With r²SCAN+D3(BJ), we obtain for ordered MoSe<sub>1.5</sub>Te<sub>0.5</sub> in No. 164 a formation energy of -0.62 eV/atom.
With SCAN, we obtain for ordered In<sub>0.5</sub>Ga<sub>0.5</sub>AlS<sub>3</sub> in No. 146 (remark: doubtful: it includes the strain energy of another functional's geometry) a formation energy of -0.93 eV/atom.
With PET-OMAD-S (machine-learned potential), we obtain for ordered Mg<sub>0.5</sub>Zn<sub>0.5</sub>Te in No. 38 (remark: doubtful: it includes the strain energy of another functional's geometry) a formation energy of -0.42 eV/atom.
Calculations on Li2BiNbO6 in R3 with PBEsol yield a formation energy of -1.92 eV/atom.
With r2SCAN, we obtain for the tantalum niobium phosphide TaNb<sub>5</sub>P<sub>6</sub> in No. 174 a formation energy of -0.56 eV/atom.
With PBE, we obtain for the zirconium molybdenum nitride ZrMoN<sub>2</sub> in No. 166 (remark: doubtful: it includes the strain energy of another functional's geometry) a formation energy of -0.94 eV/atom.
With LDA, we obtain for the lead cadmium sulfide PbCdS<sub>2</sub> in No. 160 a formation energy of -0.47 eV/atom.
Calculations on the Pd-Au compound PdAu in No. 166 with PBE (remark: doubtful: it includes the strain energy of another functional's geometry) yield a formation energy of -0.02 eV/atom.
With MACE-MPA-0 (machine-learned potential), we obtain for ordered AlP<sub>0.5</sub>As<sub>0.5</sub> in No. 9 a formation energy of -0.56 eV/atom.
Calculations on the lithium manganese oxide Li<sub>2</sub>Mn<sub>3</sub>O<sub>6</sub> in No. 2 with PBE+U yield a formation energy of -2.08 eV/atom.
With AM05, we obtain for the barium strontium titanium oxide BaSr<sub>2</sub>Ti<sub>3</sub>O<sub>9</sub> in No. 123 a formation energy of -3.37 eV/atom.
With vdW-DF2, we obtain for W2Sn2SeTe7 in P3m1 (remark: doubtful: it includes the strain energy of another functional's geometry) a formation energy of 0.23 eV/atom.
Calculations on the Er-Hf-Zr compound ErHf<sub>2</sub>Zr in No. 25 with PET-OMat-S (machine-learned potential) yield a formation energy of 0.06 eV/atom.
Calculations on an atomically thin sheet of yttrium niobium selenide YNbSe<sub>6</sub> with MACE-MPA-0 (machine-learned potential) (remark: doubtful) yield a formation energy of -0.87 eV/atom.
Calculations on the cadmium manganese vanadium oxide Cd<sub>2</sub>MnV<sub>2</sub>O<sub>8</sub> in No. 64 with PBE+U yield a formation energy of -2.06 eV/atom.
Calculations on AlBN<sub>2</sub> in No. 8 with PBEsol yield a formation energy of -1.01 eV/atom.